| Crystal | Symmetry | System | Functional | Result |
|---|---|---|---|---|
| SnSb4Se4 | P-3m1, no. 164 | start: HSE06 | G₀W₀@HSE06 with spin-orbit coupling | signed inversion gap at the G0W0 level (negative when bands are inverted) -0.91 eV |
| W2B | I4/mcm, no. 140 | - | GGA-PBEsol | net magnetization 0.00 μB per atom |
| V8WGe | P2/m, no. 10 | - | r2SCAN, harmonic | lowest zone-centre optical mode frequency calculated with r2SCAN (negative if imaginary) 104 1/cm; r2SCAN maximum zone-center phonon frequency without the nonanalytic correction 297 1/cm; lowest wavenumber of the cell-doubling phonons calculated with r2SCAN (negative if imaginary) 62 1/cm; softest unstable phonon frequency calculated with the r2SCAN functional (negative, or 0 if there is none) 0 1/cm; max. phonon freq. (r2SCAN) 309 1/cm; mode-averaged phonon frequency ω_avg from the r2SCAN meta-GGA 208 1/cm |
| HfCo2Be | Fm-3m | - | r²SCAN | formation enthalpy -0.19 eV/atom |
| AlO(NO3) | I-4, no. 82 | - | the RPA on formation and cohesion (on r2SCAN's orbitals) | energy of formation from the elements within the RPA -1.40 eV/atom; cohesive energy E_coh from ACFDT-RPA 4.37 eV/atom |
| Nb10V14GaSn7H2 | Cmmm | - | r²SCAN | net magnetization 0.00 μB per atom |
| MnSi2 | P4/mmm, no. 123 | - | r²SCAN | maximum atomic magnetic moment μ_max 0.78 μB; magnetisation μ0M 0.00 T; magnitude of the spin polarization at the Fermi level 0.00 %; magnetic energy difference ΔE = E_other − EFM (lowest-energy other order) -13 meV per magnetic atom |
| Hf5ZrNb2Mn11 | Pm, no. 6 | - | r²SCAN | volume 16.4 Å³ per atom |
| W3Ge2 | I4/mmm, no. 139 | - | r²SCAN | density 15.04 g/cm³; formation energy with respect to competing phases 122 meV atom⁻¹; cohesive energy per atom 6.21 eV/atom; DOS(EF) 0.38 per eV per atom |
| Rb2NiO3 | Cmcm, no. 63 | - | r²SCAN | maximum atomic magnetic moment μ_max 1.79 μB; magnetisation μ0M 0.00 T; magnetic energy difference ΔE = E_other − EFM (lowest-energy other order) -275 meV per magnetic atom |
| K4FeTe3 | P21/m, no. 11 | - | HSE06 | volume 41.6 Å³ per atom |
| Y2CuO4 | I4/mmm | - | r2SCAN+U | theoretical Eg (direct) 1.55 eV |